DFT results

ωB97M-V//r2SCAN+rVV10 predicts that the reaction Zr* + 4 F* + 4 SiBr4(g) → Zr vacancy + ZrBr4(g) + 4 SiFBr3(g) at a top Zr atom (originally bonded to 6 F) on amorphous ZrF4 (1.39 nm² cell) (remark: r2SCAN+rVV10 missed its lab check on which materials etch; one site of one small amorphous model) has a ΔE_rxn per atom removed (overall reaction) of 1.68 eV. RPBE ΔSCF on r2SCAN+rVV10 geometries predicts that a Cl atom (in Cl3W; bonded to W; one of 3 alike) of the adsorbed product of the step WCl4* → WCl3* + Cl* (earlier: WCl5 dissociates at its bond to Cl) on clean Pt(111) (coverage 0.94 × 10¹⁴ cm⁻²) (remark: not checked against measurements; the program warned about the relaxation's electronic state; the product may have lower forms) has a Cl 2p3/2 binding energy shift relative to Cl bonded to H in gas-phase HCl (work function of the adsorbate-free surface added) of -3.55 eV. RPBE gives Ti-for-Ru substitution at the Σ5 (210)[001] symmetric tilt grain boundary in RuAl of CsCl type (solute coverage of one atom per 1.19 nm²) (remark: not checked against measurements) a change in ideal work of separation per segregant atom, Rice-Wang thermodynamic model, segregant at its most favourable site on either fracture surface (negative if embrittling) of -0.42 eV. HSE06 hybrid DFT predicts that a vacancy of P next to interstitial H in zinc-blende InP [F-43m] (charge +1, spin 1/2, about Cs symmetry, nucleus: In with 3 P at 2.56 to 2.60 Å, with the most spin) (remark: this charge is never the stable one) has a ∫(ρ↑ − ρ↓) dV over the atom's Voronoi cell of 0.411 electrons, a s-projected spin magnetization within the atom's PAW sphere of 0.108 electrons, an atomic p spin population ρp (PAW sphere) of 0.208 electrons and an integrated d spin density inside the atomic PAW sphere of 0.001 electrons. ωB97M-V//ωB97X-D3(BJ) predicts that the gas-phase ion-pair formation e⁻ + Co(SiH3)(CO)4 → Co(SiH3)(CO)3⁻ (rearranged) + CO⁺ + e⁻ (remark: not checked against measurements; the double hybrid and the other functionals disagree) has a thermochemical threshold Eth(0 K) of 13.54 eV. r2SCAN+rVV10 predicts that Hf0.5Zr0.5O2 (Pca2₁) doped with Ce at 12.5% of the cation sublattice (biaxially strained (+2%) (111) film, single Hf14Zr14Ce4O64 SQS, coherent polarization reversal by exchange of the polar and nonpolar spacer layers) (remark: this method missed its lab check; another path to the same state is lower; real films switch at far lower fields) has an intrinsic switching field from the maximum slope of the energy path, forward of 10.9 MV/cm and a backward-switching intrinsic Ec, from the steepest gradient of the energy–polarization path of 10.9 MV/cm. RPBE//rev-vdW-DF2 predicts that Si2H6 adsorbed on the Si-terminated (111) face of C54-type TiSi2 after preadsorption of 5.9 I atoms per nm² (slab area 1.36 × 10⁻¹⁴ cm² per cell) (remark: the same calculation in rev-vdW-DF2 missed its lab check on clean surfaces; an adsorbed state may be short-lived; the layer has a lower arrangement that the search missed; it binds differently on the clean surface) has a ΔΔE_ads vs. clean surface (positive = weaker binding) of 0.16 eV. r2SCAN+rVV10 gives the reaction NH2* + H* → NH* + H2(g) (elimination from an adsorbed fragment; the group's H leaves with the other site's H, and its N atom bonds to that site) at two bonded surface atoms (In-NH2 and N-H) on otherwise bare InN(10-10) (slab model with a 1.61 nm² lateral cell) (remark: the surface rearranged as it relaxed) a ΔE_ZPE of activation of -0.23 eV and a zero-point energy correction to the reaction energy to the separated products of -0.34 eV.